{"compound": "RuAl2", "space_group": "I4/mmm", "system": "Mg substituting for Al, 1 in 18", "method": "SCAN", "computed HOMO-LUMO energy gap ΔEHL [eV]": 0.000}
{"compound": "ZrFeZn4 intermetallic", "space_group": "F-43m, cubic", "system": "neutral vacancy on the zirconium sublattice (VZr), 24-atom cell", "method": "B3LYP", "remark": "doubtful: the moment doesn't fit the electron count, so bands are partly filled on this k-mesh", "computed HOMO-LUMO energy gap ΔEHL [eV]": 0.000, "net μ_spin per cell [μB]": 6.491, "highest spin magnetic moment among all atomic sites [μB]": 2.813}
{"compound": "Tl5Te2Br", "space_group": "I4/mcm", "system": "neutral Te-on-Br antisite, 32-atom cell", "method": "DFT-LDA", "computed HOMO-LUMO energy gap ΔEHL [eV]": 0.000}
{"compound": "ordered WS0.5Se0.5Te", "space_group": "P3m1, trigonal", "system": "antimony-for-tellurium substitution (SbTe) (site 1 of 2), 12.5% Sb", "method": "DFT-LDA", "computed HOMO-LUMO energy gap ΔEHL [eV]": 0.000}
{"compound": "ordered Mg0.25Zn0.75O", "space_group": "Pmc2_1, orthorhombic", "system": "nitrogen-for-oxygen substitution (NO) (site 1 of 4), 12.5% N", "method": "HSE06 hybrid DFT", "computed HOMO-LUMO energy gap ΔEHL [eV]": 0.000, "net μ_spin per cell [μB]": 1, "highest spin magnetic moment among all atomic sites [μB]": 0.596}
{"compound": "LaBiAl2O6 (lanthanum bismuth aluminum oxide)", "space_group": "R3, rhombohedral", "system": "titanium-for-bismuth substitution (TiBi), 1 in 4", "method": "HSE06 hybrid DFT", "computed HOMO-LUMO energy gap ΔEHL [eV]": 2.938, "net μ_spin per cell [μB]": 1, "highest spin magnetic moment among all atomic sites [μB]": 0.903}
{"compound": "Pb3SeSnTe3", "space_group": "R3m, rhombohedral", "system": "antimony-for-tellurium substitution (SbTe) (site 1 of 3), 1 in 12", "method": "HSE06 hybrid DFT", "computed HOMO-LUMO energy gap ΔEHL [eV]": 0.000}
{"compound": "Pt3S4Te2", "space_group": "C2/m, monoclinic", "system": "neutral vacancy on the tellurium sublattice (VTe), 27-atom cell", "method": "r2SCAN+D3(BJ)", "computed HOMO-LUMO energy gap ΔEHL [eV]": 0.000}
{"compound": "RbKSe5 (rubidium potassium selenide)", "space_group": "Cm, monoclinic", "system": "neutral hydrogen interstitial (H_i), 28-atom cell", "method": "vdW-DF-cx", "computed HOMO-LUMO energy gap ΔEHL [eV]": 0.000}
{"compound": "ordered GeSe0.5Te0.5", "system": "lithium-for-germanium substitution (LiGe) (3-fold site) in a sheet, 25% Li", "method": "DFT-LDA", "computed HOMO-LUMO energy gap ΔEHL [eV]": 0.000}
{"compound": "As6GaIn6N", "space_group": "P1, triclinic", "system": "neutral vacancy on the arsenic sublattice (VAs) (site 5 of 6), 42-atom cell", "method": "DFT-LDA", "computed HOMO-LUMO energy gap ΔEHL [eV]": 0.000}
{"compound": "CdHgTe2", "space_group": "P3m1", "method": "optB86b-vdW", "computed HOMO-LUMO energy gap ΔEHL [eV]": 0.000}